TaY₂SbO₈ (P2, monoclinic) by DFT (PBE) → energy of mixing ΔE_mix (reference states: YTaO₄ and YSbO₄, both in space group P2/c) -1.022 meV/atom